{"formula": "bare monoclinic WO3(001)", "case": "ordered monolayer of the phosphonic acid C8H19O3P (R-PO(OH)2 → RPO3H* + H*, R = octyl, H* on a surface anion)", "xc": "optB88-vdW on rev-vdW-DF2 geometries", "remark": "not checked against measurements; a small difference, which magnifies errors; at one density or more, protons moved, so the layer isn't quite the equation's product", "grafting energy per additional molecule between grafting densities of 1.84 and 3.69 nm⁻² (negative = favourable) [eV]": -2.9}
{"formula": "gas-phase dissociative electron attachment e⁻ + Sn(tBu)(NMe2)3 → Sn(NMe2)3⁻ + tBu", "xc": "PBE0-D3(BJ)//ωB97X-D3(BJ)", "remark": "not checked against measurements", "reaction threshold energy from thermochemistry at 0 K [eV]": -0.11}
{"formula": "clean TiN(100)", "case": "reaction Ru(EtCp)2 → C14H17Ru* + H* (by C-H scission, on the surface's metal atoms; Ru(EtCp)2 = bis(ethylcyclopentadienyl)ruthenium) at a full inhibitor layer of bis(dimethylamino)dimethylsilane (bound by SiMe2(NMe2)2 → SiC4H12N* + C2H6N*; 1.1 per nm²), 1.78 nm² cell", "xc": "r2SCAN+rVV10", "remark": "not checked against measurements; other bonds change too", "reaction energy before product desorption, relative to the separated reactants [eV]": 0.50}
{"formula": "clean NiAl(110)", "case": "C atom (bonded to 3 H and C; one of 4 alike) of intact adsorbed Si(OEt)4, coverage 1.08 per nm²", "xc": "r2SCAN ΔSCF on r2SCAN+rVV10 geometries", "remark": "not checked against measurements; partly dissociated, with a bond stretched by over 18%", "initial-state part of the C 1s shift (relative to C bonded to 3 H and C in gaseous Si(OEt)4, after adding the adsorbate-free surface's work function) [eV]": 1.23}
{"formula": "reaction Ni(dmap)* → Ni(CH3N(CH3)CH2C(CH3)O)* + H* on Ni/Si-terminated NiSi(111)", "case": "dmap: 1-dimethylamino-2-propoxide", "xc": "r2SCAN+rVV10//rev-vdW-DF2", "remark": "the same calculation in rev-vdW-DF2 missed its lab check; the barrier may be too low, as DFT didn't follow the whole path", "energy barrier for the surface reaction from the adsorbed initial state [eV]": 1.94}
{"formula": "dried amorphous SiO2, with strained, exposed Si and 1.4 free OH per nm²", "case": "SiH4 adsorbed, 1.45 nm² cell", "xc": "transition-state theory on r2SCAN+rVV10", "remark": "not checked against measurements; one patch of a glass that a learned potential made; the slab has a lower form", "Arrhenius activation energy of molecular desorption at 250 °C [eV]": 0.20, "log₁₀ of the Arrhenius prefactor for desorption of the intact molecule, in s⁻¹, at 250 °C": 13.9, "decadic logarithm of the molecular desorption rate constant in s⁻¹ at 150 °C": 11.6, "decadic logarithm of the molecular desorption rate constant in s⁻¹ at 250 °C": 12.1, "decadic logarithm of the molecular desorption rate constant in s⁻¹ at 350 °C": 12.3, "decadic logarithm of the molecular desorption rate constant in s⁻¹ at 450 °C": 12.5}
{"formula": "Si2CN4", "sg": "Aea2", "case": "In on Si's site", "xc": "HSE06", "remark": "not checked against measurements", "zero-phonon line (ZPL) for electron capture at q = 0 [eV]": 5.14, "d_FC (electron capture, initial charge state 0) [eV]": 0.97, "mean phonon energy ħω for electron capture at q = 0 [meV]": 101, "lower limit on the Huang–Rhys factor for electron capture by a center of charge 0": 9.6, "classical ΔE_b for nonradiative electron capture at charge 0 [eV]": 4.51, "peak emission energy E_em for electron capture at charge 0 (if radiative) [eV]": 4.17}
{"formula": "Mo(110) slab with a p(2×1) array of O adatoms in threefold-coordinated hollows (½ monolayer)", "case": "surface Mo atom (bonded to O and 10 Mo, and to O of the adsorbate; 1.2 Å below the adsorbate-free surface's top heavy atom; one of 2 alike) beside reacted Si(OEt)4 (split into C6H15O3Si (on Mo and O) and C2H5O (on Mo)), coverage 0.89 per nm²", "xc": "RPBE ΔSCF on r2SCAN+rVV10 geometries", "remark": "its lab check passed, but had no case like this; other products may be lower", "Mo 3d5/2 BE (vs. E_F, one-point calibration to experiment) [eV]": 228.13, "Mo 3d5/2 CLS relative to the substrate component [eV]": 0.23}
{"formula": "acetylacetone (enol) adsorbed on bare W(110)", "case": "coverage 0.88 per nm², intact", "xc": "r2SCAN+rVV10", "adsorption-induced deformation energy of the surface [eV]": 0.31, "deformation energy of the adsorbate [eV]": 3.06, "interaction energy of the deformed adsorbate and surface [eV]": -6.48, "nonlocal dispersion component of E_ads [eV]": -0.80}
{"formula": "Si₃Ge (P-4m2) with 12.5% of the Ge atoms replaced by P (1.5×10²¹ cm⁻³)", "case": "ordered alloy, periodic array of neutral dopants, at the undoped r2SCAN lattice, no spin-orbit coupling", "xc": "HSE06 on r2SCAN geometries", "remark": "this method missed its lab check", "c-axis electron conductivity mass of the pristine host under equivalent rigid-band n-type doping [m₀]": 0.470, "optical effective mass perpendicular to the c axis (undoped host, rigid bands, same electron concentration) [m₀]": 0.435}
{"formula": "amorphous In-Zn oxide (In:Zn = 1:2)", "case": "In atom (neighbours O at 2.12, 2.13, 2.13, 2.15 and 2.16 Å; nearest metal Zn at 2.93 Å; 2.58 Å from the defect) at an O vacancy (charge +1; the missing O was bonded to 2 In and 2 Zn; nearest metals Zn at 2.1 Å, Zn at 2.2 Å, In at 2.3 Å, In at 2.6 Å and Zn at 3.3 Å)", "xc": "LAK on r2SCAN geometries", "remark": "a learned potential made the glass; it may ionize in a larger cell; this form is never the stable one in HSE06", "local s spin magnetization inside the PAW sphere [electrons]": 0.002, "l = 1 projected spin population in the atom's PAW augmentation sphere [electrons]": 0.001, "d-orbital spin population in the atom's PAW sphere [electrons]": 0.000}
{"formula": "monolayer GeSe in the SnS structure", "case": "at -1% biaxial strain, in a form with the cell's two metals shifted opposite ways, on the polar form's lattice", "xc": "r2SCAN", "remark": "not checked against measurements; the gap closes away from the polar form, so it's sensitive to the k-mesh", "E − E_polar [meV per 4-atom cell]": 234.22}
{"formula": "amorphous In-Ga-Zn oxide (In:Ga:Zn = 1:4:1)", "case": "Ga atom (bonded to 5 O; 3.45 Å from the defect) at interstitial H (charge -1; as a hydroxyl; nearest metals Ga at 2.4 Å, Ga at 2.5 Å, Ga at 2.9 Å, In at 3.1 Å and Ga at 3.3 Å)", "xc": "LAK on r2SCAN geometries", "remark": "such values missed their lab check; a learned potential made the glass; metals trap two of the electrons, and in HSE06 such forms are almost never as stable as charge +1", "nuclear quadrupole coupling constant C_Q of ⁷¹Ga [MHz]": -19.8}
{"formula": "gaseous AlHEt2", "case": "name: diethylhydridoaluminium", "xc": "binary-encounter-Bethe (BEB) theory on Hartree-Fock orbitals with an ωB97M-V threshold", "remark": "not checked against measurements", "k_iz (Maxwellian, T_e = 2 eV) [m³/s]": 3.7e-16, "k_iz (Maxwellian, T_e = 3 eV) [m³/s]": 3e-15, "k_iz (Maxwellian, T_e = 5 eV) [m³/s]": 2e-14, "k_iz (Maxwellian, T_e = 10 eV) [m³/s]": 1.1e-13}
{"formula": "amorphous 1:3:6 indium-gallium-zinc oxide", "case": "Zn atom (bonded to 3 O; to 4 O without the defect; 2.35 Å from the defect) at an O vacancy holding one H (charge +1; as H on metal; the missing O was bonded to 1 Ga and 2 Zn; nearest metals Ga at 1.8 Å, Zn at 1.9 Å, Zn at 2.3 Å, Zn at 2.6 Å and Ga at 3.3 Å)", "xc": "r2SCAN", "remark": "such values missed their lab check; a learned potential made the glass", "QCC C_Q for Zn-67 [MHz]": 51.6, "quadrupolar asymmetry": 0.64}
{"formula": "surface-bound HF on IrSi (011) in the b < a < c axis setting, Si-terminated", "xc": "RPBE//rev-vdW-DF2", "remark": "the same calculation in rev-vdW-DF2 missed its lab check on binding energies", "harmonic Gibbs free energy of adsorption at 10 Pa and 200 °C [eV]": 0.82, "harmonic Gibbs free energy of adsorption at 10 Pa and 300 °C [eV]": 1.01, "harmonic Gibbs free energy of adsorption at 10 Pa and 400 °C [eV]": 1.19}
{"formula": "amorphous HfO2 with 6.7 OH per nm²", "case": "reaction [C5H7O2]* + Ru(tmm)(CO)3 → [C5H7O2]Ru(tmm)(CO)2* + CO (Ru(tmm)(CO)3 = tricarbonyl(trimethylenemethane)ruthenium) at a full inhibitor layer of acetylacetone (enol) (bound by Hacac + OH* → C5H7O2* + H2O; 3.3 per nm²), less one molecule per cell,, 1.19 nm² cell, gas at 10 Pa", "xc": "transition-state theory on rev-vdW-DF2//r2SCAN+rVV10", "remark": "not checked against measurements; one patch of a glass that a learned potential made; with estimated vibrations", "Arrhenius-form activation energy for release of the gaseous product from the surface at 250 °C [eV]": 0.10, "base-10 logarithm of the product desorption rate constant in s⁻¹ at 250 °C": 12.9}
{"formula": "Al_Ga + H near the interface of amorphous SiO₂ on amorphous InGaZnO₄", "case": "2.6 Å into the amorphous InGaZnO4 from interface 1", "xc": "HSE06", "remark": "one site in one model; not checked against measurements", "binding energy of H relative to a free H atom (positive if bound), Fermi level at the VBM of amorphous InGaZnO₄ [eV]": 5.67, "energy gain on capture of a free H atom (positive if bound), Fermi level at the centre of the a-InGaZnO₄ gap [eV]": 4.36, "dissociation energy for release of a free H atom, E_F = E_CBM of a-InGaZnO₄ [eV]": 3.05}
{"formula": "clean β-Si₃N₄(0001) surface", "case": "O atom (in C5H7O2; bonded to C, and to Si of the surface; accepting an H bond from N; one of 2 alike) of reacted acetylacetone (enol) (split into C5H7O2 (on N and Si) and H (on N)), coverage 0.67 per nm²", "xc": "r2SCAN ΔSCF on r2SCAN+rVV10 geometries", "remark": "not checked against measurements; the surface is metastable, as it has a lower form; other products may be lower", "O 1s CLS w.r.t. the C-bound O site of gas-phase H(acac) [eV]": -0.03, "initial-state part of the O 1s shift (relative to O bonded to C in gaseous Hacac) [eV]": 1.14, "final-state (screening) part of the O 1s shift (relative to O bonded to C in gaseous Hacac) [eV]": -1.17}
{"formula": "fluorine-terminated bixbyite-type In₂O₃(111) with a F surface density of 3.4 nm⁻²", "case": "reaction In* + 3 F* + C2H6(g) → In vacancy + InF2(C2H5)(g) + HF(g) at a top In atom (originally bonded to 3 O and 3 F), 1.78 nm² cell", "xc": "RPBE//r2SCAN+rVV10", "remark": "r2SCAN+rVV10 missed its lab check on which materials etch", "net reaction energy per atom removed [eV]": 4.32}
{"formula": "the gas-phase reaction cyclo[CH(SiH3)CHCHCHCH] → CpH + SiH2", "xc": "RPBE//PBE0-D3(BJ)", "remark": "not checked against measurements", "enthalpy change for the reaction at 298 K [kJ mol⁻¹]": 217.2}
{"formula": "wurtzite AlN", "sg": "P63mc", "case": "Sb on N's site, in its lowest form at each charge", "xc": "HSE06", "remark": "not checked against measurements", "ΔV_rel (q = +1, E_F = E_V) [Å3]": 22.3, "relaxation volume at charge +1, Fermi level at the bottom of the conduction band [Å3]": 29.3, "strain derivative of the defect formation energy, dE_f/dε, for biaxial tension in the (001) plane, q = +1, E_F at the VBM [meV/%]": -446, "dE^f/dε under [100] uniaxial tension, charge state +1, E_F = E_V [meV/%]": -158}
{"formula": "V_O near the a-Al₂O₃/a-InGaZnO₄ interface", "case": "1.6 Å into the amorphous InGaZnO4 from interface 2, at a site bonded to 2 In + 2 Zn", "xc": "HSE06", "remark": "one site in one model; a metastable level; the glass itself may hold the carrier; includes a wider rearrangement of the stack; this method missed its lab check; includes rebonding", "ε_vert(+1→0) − E_VBM(a-InGaZnO₄) [eV]": 3.28, "E(q = 0, geometry of q = +1) − E(q = 0, relaxed geometry) [eV]": 1.05, "ε_vert(0→+1) − E_VBM(a-InGaZnO₄) [eV]": 0.55, "E(q = +1, geometry of q = 0) − E(q = +1, relaxed geometry) [eV]": 1.68, "configuration-coordinate difference ΔQ between the +1 and 0 charge states [amu^½ Å]": 20.3}
{"formula": "the reaction Ta(NH3)I5* → Ta(NH2)I5* + H* on N-terminated ε-TaN(10-11)", "xc": "r2SCAN+rVV10//rev-vdW-DF2", "remark": "this method puts whole depositions too far uphill", "ΔE_r (each adsorbed species calculated separately) [eV]": -0.97}
{"formula": "O(ads) on Ir(111) predosed with F to 11.6 atoms per nm²", "case": "1.03 nm² cell", "xc": "rev-vdW-DF2", "Bader net charge Q_ads [e]": -0.69, "work function change upon adsorption, ΔΦ [eV]": 0.08, "ω_max of the adsorbate (harmonic) [cm^-1]": 528}
{"formula": "cleavage of the Ti–O bond by HF in water for the TiF₃-OTi(OH)₃ cluster model of TiO₂", "case": "3 further explicit waters, etchant at 1 mol/L, a path on which the metal first binds the new group", "xc": "r2SCAN-D4/SMD//B3LYP-D4", "remark": "this method missed its lab check; no saddle was found, so a constrained structure stands in for it; includes the metal's uptake of water; the metal may hold too few waters; forms with a further bridge, which can be much lower, were left out", "G(TS2) − G(separated reactants) for the Ti–O bond-breaking step at 25 °C [kJ mol⁻¹]": -6.7}
{"formula": "polar orthorhombic Hf₀.₅Zr₀.₅O₂ (space group 29) with cation-site Sr at 3.12% and compensating O vacancies on 1.56% of the O sublattice", "case": "(111) film at -3% biaxial strain, one quasi-random Zr16Hf15SrO63 cell, single domain, axis 1 the long one and 3 along the polarization as counted from fluorite", "xc": "r2SCAN+rVV10", "clamped-ion term e33^(0) [C/m2]": 0.59, "internal-strain contribution to the piezoelectric constant e33 [C/m2]": -3.20, "clamped-ion C33 [GPa]": 459}
{"formula": "SiH2Cl adsorbed on Si-terminated CoSi2(111) precovered with 4.0 (Cp) per nm²", "case": "1.49 nm² cell", "xc": "rev-vdW-DF2", "remark": "this method missed its lab check on clean surfaces; the surface itself rearranges", "formation energy referenced to gas-phase SiH₄, HCl and H₂ [eV]": -1.30}
{"formula": "anatase TiO2 with 1 Ba for Ti and 2 F for O in 8 formula units", "case": "lowest arrangement found, stress-free, space group P-42m, the ideal anatase cell's axes a ≤ b, single domain at 0 K and fixed strain", "xc": "PBEsol", "remark": "the same calculation in r2SCAN+rVV10 missed its lab check", "b-axis large-signal dielectric constant κ for a ±1 MV/cm field swing": 49.8, "b-axis polarization induced by an electric field of 1 MV/cm [μC/cm2]": 4.32, "energy storage density at 1 MV/cm along b [J/cm³]": 2.13}
{"formula": "Y single atom + 21.8° 5/7 tilt GB (B-B bonds) in free-standing h-BN monolayer", "xc": "RPBE on r2SCAN+rVV10 geometries", "remark": "not checked against measurements", "ΔE‡ for downward passage through the sheet, relative to the landing site on the upper face [eV]": 3.92, "penetration barrier from below, relative to the landing site [eV]": 3.92}
{"formula": "gas-phase reaction [GaMe2(OiPr)]2 → 2 GaMe2(OiPr)", "xc": "ωB97M-V//PBE0-D3(BJ)", "remark": "not checked against measurements", "Δ_dissH(298 K) [kJ mol⁻¹]": 195.3, "Gibbs free energy change of the reaction at 298 K and 1 bar [kJ mol⁻¹]": 127, "Gibbs free energy change of the reaction at 500 K and 1 bar [kJ mol⁻¹]": 81, "Gibbs free energy change of the reaction at 700 K and 1 bar [kJ mol⁻¹]": 37}
{"formula": "gaseous PtO(OH)2", "case": "name: dihydroxooxoplatinum", "xc": "ωB97M-V without VV10//ωB97X-D3(BJ)", "remark": "not checked against measurements", "isotropic static electronic polarizability [Å3]": 7.39}